Simulation summary

PBEsol predicts that PbTi₄O₉ in C2 has a frequency of the lowest Γ-point optical mode (negative values denote imaginary frequencies) of 52.33 cm^-1, an average high-frequency dielectric constant of 5.451 and a long-wavelength refractive index n∞ averaged over polarisation directions of 2.335.

HSE06 gives Ba₂TaTiO₆ in P4/mmm a frequency of the lowest Γ-point optical mode (negative values denote imaginary frequencies) of 100.3 cm^-1.

LDA predicts that Tl₂SCl₄Br₂ in I4/mmm has a frequency of the lowest Γ-point optical mode (negative values denote imaginary frequencies) of 22.52 cm^-1.

PBEsol predicts that MoMnFeZn in F-43m has a frequency of the lowest Γ-point optical mode (negative values denote imaginary frequencies) of 179.2 cm^-1.

PET-OMAD-S (machine-learned potential) predicts that Sc₃S₂ in R3̄m has a frequency of the lowest Γ-point optical mode (negative values denote imaginary frequencies) of 135.2 cm^-1.

PBEsol predicts that Pb₂UP₂O₁₀ in C2/m has a frequency of the lowest Γ-point optical mode (negative values denote imaginary frequencies) of -71.56 cm^-1, an average high-frequency dielectric constant of 3.530 and a long-wavelength refractive index n∞ averaged over polarisation directions of 1.879.

PBEsol predicts that RuPd₄IrSi₃ in Amm2 has a frequency of the lowest Γ-point optical mode (negative values denote imaginary frequencies) of 64.65 cm^-1.

PBEsol predicts that AgIrPt₄Al₈ in P2/m has a frequency of the lowest Γ-point optical mode (negative values denote imaginary frequencies) of 70.65 cm^-1.

PET-OMat-S (machine-learned potential) predicts that Ag₂MgSnS₄ in I4̄2m has a frequency of the lowest Γ-point optical mode (negative values denote imaginary frequencies) of 40.61 cm^-1.

PET-OMat-S+D3(BJ) (machine-learned potential) predicts that C₈H₈Br₄ in P2₁/c (at 2 GPa) has a frequency of the lowest Γ-point optical mode (negative values denote imaginary frequencies) of 32.65 cm^-1.

EAM (force field) gives CoCuAl in F4̄3m a frequency of the lowest Γ-point optical mode (negative values denote imaginary frequencies) of 204.3 cm^-1.

PET-OMat-S (machine-learned potential) gives V₂FeIr₃ in Cmmm a frequency of the lowest Γ-point optical mode (negative values denote imaginary frequencies) of 69.36 cm^-1.

PBEsol gives Zr₆MoCu in Pmmm a frequency of the lowest Γ-point optical mode (negative values denote imaginary frequencies) of 71.46 cm^-1.

PET-OMat-S+D3(BJ) (machine-learned potential) gives Pd₃Ta₂S₈ in P3̄m1 a frequency of the lowest Γ-point optical mode (negative values denote imaginary frequencies) of 67.94 cm^-1.

SevenNet-l3i5 (machine-learned potential) gives Li₃AcAs₂ in P3̄m1 a frequency of the lowest Γ-point optical mode (negative values denote imaginary frequencies) of 82.10 cm^-1.

PET-OMat-S (machine-learned potential) gives Na₄Co₇O₁₆ in P2₁ a frequency of the lowest Γ-point optical mode (negative values denote imaginary frequencies) of 95.58 cm^-1.

SOGGA predicts that ZnFeIr₂ in Fm3̄m has a frequency of the lowest Γ-point optical mode (negative values denote imaginary frequencies) of 153.9 cm^-1.

PBEsol gives Hf₂In₂C in R3̄m a frequency of the lowest Γ-point optical mode (negative values denote imaginary frequencies) of 52.46 cm^-1.

MACE-MPA-0 (machine-learned potential) gives AgCu₆ in R3̄m a frequency of the lowest Γ-point optical mode (negative values denote imaginary frequencies) of 78.59 cm^-1.

PBEsol predicts that NbRh2 in Fd-3m has a frequency of the lowest Γ-point optical mode (negative values denote imaginary frequencies) of -121.6 cm^-1.

HSE06+D3(BJ) gives C₆H₁₆Cu₂N₂O₁₂ in P1̄ (at 0.5 GPa) a frequency of the lowest Γ-point optical mode (negative values denote imaginary frequencies) of 54.44 cm^-1.

PBEsol predicts that La4Al3Cd in C2/m has a frequency of the lowest Γ-point optical mode (negative values denote imaginary frequencies) of 55.45 cm^-1.

EAM (force field) predicts that Ni₃Co₄Pt₃ in P3m1 has a frequency of the lowest Γ-point optical mode (negative values denote imaginary frequencies) of 29.53 cm^-1.

PBEsol predicts that Rh₃Cd₂In in P4/mmm has a frequency of the lowest Γ-point optical mode (negative values denote imaginary frequencies) of 97.01 cm^-1.

PBEsol gives CoPt₆Sn in P4/mmm a frequency of the lowest Γ-point optical mode (negative values denote imaginary frequencies) of 70.30 cm^-1.

LDA gives Hg2PoTe in P4/mmm (+2% uniaxial strain along [110]) a frequency of the lowest Γ-point optical mode (negative values denote imaginary frequencies) of 12.27 cm^-1.

PET-OMat-S (machine-learned potential) gives TaIrCoZn in F4̄3m a frequency of the lowest Γ-point optical mode (negative values denote imaginary frequencies) of 156.9 cm^-1.

MACE-MPA-0 (machine-learned potential) predicts that MgTiS₃ in C2/c has a frequency of the lowest Γ-point optical mode (negative values denote imaginary frequencies) of 62.49 cm^-1.

PET-MAD-S 1.6+D3(BJ) (machine-learned potential) predicts that Cs₃NbO₄ in Imm2 has a frequency of the lowest Γ-point optical mode (negative values denote imaginary frequencies) of -40.87 cm^-1.

LDA predicts that InGaB₂N₄ in P3m1 has a frequency of the lowest Γ-point optical mode (negative values denote imaginary frequencies) of 72.36 cm^-1.

SevenNet-0 (machine-learned potential) gives Hg₂Cd₆S₇Se in P3m1 a frequency of the lowest Γ-point optical mode (negative values denote imaginary frequencies) of 14.72 cm^-1.

PET-MAD-S 1.6 (machine-learned potential) predicts that MgCdHg₂Te₄ in P4mm has a frequency of the lowest Γ-point optical mode (negative values denote imaginary frequencies) of 26.61 cm^-1.